First-principles data

compound; symmetry; system; theory; result
La2Y; I4/mmm; -; PBEsol; "density 6.10 g/cm³; energy above competing phases 33 meV/atom; states at Fermi level 2.19 per eV per atom"
monoclinic Ag1 As2 Na1 Se4; #7; -; r2SCAN; volume 25.5 Å³/atom
KBaTiTaO6; R3m; -; r2SCAN; "density 6.47 g/cm³; energy above competing phases 12 meV/atom; cohesive energy 6.41 eV/atom"
Ti4TaN5; C2/m; -; r2SCAN; computed band gap 0.00 eV
NbSiSb; P4/nmm; (001) surface; r2SCAN; work function 4.89 eV
cubic Al4 Co1 O8 Zn1; #216; -; r²SCAN+U; net magnetic moment 0.00 μB/atom
FeTaO4; Cmmm; temperature: 300, grain: 20; Boltzmann equation in PET-OMat, on a structure that the potential relaxed and DFT didn't; "mean lattice thermal conductivity at 300 K by the Boltzmann equation in a learned potential 12.34 W/(m K); lattice thermal conductivity in its best direction at 300 K by the Boltzmann equation in a learned potential 20.06 W/(m K); lattice thermal conductivity in its worst direction at 300 K by the Boltzmann equation in a learned potential 5.69 W/(m K); ratio of the best direction's lattice thermal conductivity to the worst's at 300 K by the Boltzmann equation in a learned potential 3.53; mean lattice thermal conductivity with one isotope of each element at 300 K by the Boltzmann equation in a learned potential 12.36 W/(m K); mean width of the phonons, as a share of their frequency, at 300 K by the Boltzmann equation in a learned potential 2.76 %"
triclinic Ba5 Bi3 La19 S29; #1; -; r2SCAN; "shear modulus 30 GPa; Young's modulus 77 GPa"